TaCo4Ir (space group F-43m) by r²SCAN => mean Bader basin volume (Ta) 12.9 Å³, mean Bader basin volume (Co) 10.6 Å³, mean Bader basin volume (Ir) 18.6 Å³
Al3Ir2Mg2 (space group No. 12) by r²SCAN => states at the Fermi level 0.38 per eV per atom
Mn8MoZr3 (space group No. 1) by r²SCAN => mean Bader basin volume (Zr) 15.5 Å³, mean Bader basin volume (Mo) 20.2 Å³, mean Bader basin volume (Mn) 15.5 Å³
C4H2BrIN2 (space group No. 62) by r2SCAN+rVV10 => electron mass (along b) 2.1 m_e, electron mass (along a) 2.2 m_e, electron mass (along c) 38 m_e